Calculated properties

Task: estimate the PBEsol (partly with r²SCAN force constants) + T-matrix and Boltzmann transport result for a Zn interstitial in β-Ga2O3 (defects of charge +2 at 1×10²⁰ cm⁻³, no scattering by free electrons or holes, mean over crystal directions) (remark: the same calculation in r2SCAN missed its lab check on dopants that give free carriers; the defect's scattering is probably a little low; probably a little high, from the phonon mesh).
Answer: relative lowering of the 300 K lattice thermal conductivity 28 % and 300 K thermal resistivity rise due to defects 23 m K/kW